Compound	Symmetry	Theory	Remark	Result
cubic KCsSiF₆	F4̄3m, cubic	DFT (PBE)	-	average volume per atom 19.4 Å³ per atom
rhombohedral strontium yttrium manganese oxide Sr₅Y₂Mn₂O₁₀	R3̄m, rhombohedral	r2SCAN+U	-	calculated energy band gap 1.97 eV
rhombohedral cesium neptunium fluoride CsNpF₆	R3̄, rhombohedral	DFT (r2SCAN)	-	average volume per atom 19.2 Å³ per atom
rhombohedral copper gold oxide CuAuO₂	R3̄m, rhombohedral	DFT (r2SCAN)	the magnetic order is undecided	largest atom-resolved magnetic moment 0.91 μB; absolute spin polarisation at the Fermi level 13 %
rhombohedral manganese molybdenum bromide MnMoBr₆	R3̄, rhombohedral	r2SCAN+U+rVV10	-	formation energy from the elements -0.82 eV atom⁻¹
Mn2NiAl	Pmma	DFT (PBE)	-	formation energy from the elements -0.21 eV atom⁻¹
spinel NbCoLiO₄	-	r2SCAN+U	-	largest atom-resolved magnetic moment 2.51 μB; magnetic polarization J 0.00 T; energy of the lowest non-ferromagnetic order relative to the ferromagnetic state -6 meV per magnetic atom
NaSbTeSe	P212121	diffusion Monte Carlo on cohesion (with LDA's fixed nodes, against r2SCAN+rVV10)	-	change in cohesive energy on going from DFT to diffusion QMC -0.18 eV atom⁻¹